First-principles data

Q: What does r2SCAN+rVV10 give for InGa₅I₆ (No. 12)?
A: The 5s-projected electron count per In site in the occupied bands is 1.9, the mean energy of the filled indium 5s states measured from the valence band edge is -3.33 eV, the 5p-projected electron count per In site in the occupied bands is 1.0, the 4s-projected electron count per Ga site in the occupied bands is 1.9, the mean energy of the filled gallium 4s states measured from the valence band edge is -4.24 eV and the 4p-projected electron count per Ga site in the occupied bands is 1.1.

Task: estimate the r2SCAN result for CaAg2P4O12 (P4/nbm).
Answer: 4d-projected electron count per Ag site in the occupied bands 9.9, mean energy of the filled silver 4d states measured from the valence band edge -1.37 eV, 3p-projected electron count per P site in the occupied bands 1.1, mean energy of the filled phosphorus 3p states measured from the valence band edge -7.15 eV, 2p-projected electron count per O site in the occupied bands 5.0 and mean energy of the filled oxygen 2p states measured from the valence band edge -4.55 eV

Q: What does r2SCAN give for CsBrO₃ (No. 160)?
A: The 5p-projected electron count per Cs site in the occupied bands is 6.0, the mean energy of the filled cesium 5p states measured from the valence band edge is -5.63 eV, the 4p-projected electron count per Br site in the occupied bands is 2.5, the mean energy of the filled bromine 4p states measured from the valence band edge is -5.65 eV, the 2p-projected electron count per O site in the occupied bands is 4.8 and the mean energy of the filled oxygen 2p states measured from the valence band edge is -1.84 eV.

Task: estimate the r2SCAN+U result for MgMn₂Ge₄O₁₂ (No. 5).
Answer: 2p-projected electron count per O site in the occupied bands 5.1 and mean energy of the filled oxygen 2p states measured from the valence band edge -3.57 eV

Task: estimate the r2SCAN result for SrCu₂Ga₂ (No. 139).
Answer: 3d-projected electron count per Cu site in the occupied bands 9.7, centroid of the occupied Cu 3d PDOS (EF = 0) -3.16 eV, 4s-projected electron count per Ga site in the occupied bands 1.4, centroid of the occupied Ga 4s PDOS (EF = 0) -6.10 eV, 4p-projected electron count per Ga site in the occupied bands 2.5 and centroid of the occupied Ga 4p PDOS (EF = 0) -2.77 eV

Q: What does r2SCAN give for Mn6Ga5Al (Cmmm)?
A: The 3d-projected electron count per Mn site in the occupied bands is 5.7, the centroid of the occupied Mn 3d PDOS (EF = 0) is -2.52 eV, the 4s-projected electron count per Ga site in the occupied bands is 1.1, the centroid of the occupied Ga 4s PDOS (EF = 0) is -7.23 eV, the 4p-projected electron count per Ga site in the occupied bands is 2.6 and the centroid of the occupied Ga 4p PDOS (EF = 0) is -3.81 eV.

Task: estimate the r2SCAN result for TaGa2 (I41/amd).
Answer: 5d-projected electron count per Ta site in the occupied bands 4.2, centroid of the occupied Ta 5d PDOS (EF = 0) -2.83 eV, 4s-projected electron count per Ga site in the occupied bands 1.0, centroid of the occupied Ga 4s PDOS (EF = 0) -7.43 eV, 4p-projected electron count per Ga site in the occupied bands 2.1 and centroid of the occupied Ga 4p PDOS (EF = 0) -4.43 eV

Task: estimate the r2SCAN+U result for Li2MnNpCl8 (P2/m).
Answer: 3d-projected electron count per Mn site in the occupied bands 5.2, mean energy of the filled manganese 3d states measured from the valence band edge -2.76 eV, 6d-projected electron count per Np site in the occupied bands 2.1, 5f-projected electron count per Np site in the occupied bands 3.8, mean energy of the filled neptunium 5f states measured from the valence band edge -1.48 eV and 3p-projected electron count per Cl site in the occupied bands 5.5

Q: What does r2SCAN+U give for Mn(SO₄)F (No. 15)?
A: The 2p-projected electron count per F site in the occupied bands is 5.6 and the mean energy of the filled fluorine 2p states measured from the valence band edge is -4.30 eV.

Q: What does r2SCAN give for Cu2CdSn3S8 (R-3m)?
A: The 3d-projected electron count per Cu site in the occupied bands is 9.7, the mean energy of the filled copper 3d states measured from the valence band edge is -1.52 eV, the 4d-projected electron count per Cd site in the occupied bands is 10, the mean energy of the filled cadmium 4d states measured from the valence band edge is -8.19 eV, the 5s-projected electron count per Sn site in the occupied bands is 1.2 and the mean energy of the filled tin 5s states measured from the valence band edge is -8.13 eV.

Task: estimate the r2SCAN+rVV10 result for CuAuGa₂Te₄ (No. 82).
Answer: 4p-projected electron count per Ga site in the occupied bands 1.9, 5s-projected electron count per Te site in the occupied bands 1.7, mean energy of the filled tellurium 5s states measured from the valence band edge -11.92 eV, 5p-projected electron count per Te site in the occupied bands 4.4 and mean energy of the filled tellurium 5p states measured from the valence band edge -3.45 eV

Task: estimate the r2SCAN result for Sr₃Au₉In₂ (No. 71).
Answer: 5d-projected electron count per Au site in the occupied bands 9.8, centroid of the occupied Au 5d PDOS (EF = 0) -4.42 eV, 5s-projected electron count per In site in the occupied bands 1.5, centroid of the occupied In 5s PDOS (EF = 0) -5.52 eV, 5p-projected electron count per In site in the occupied bands 2.4 and centroid of the occupied In 5p PDOS (EF = 0) -3.43 eV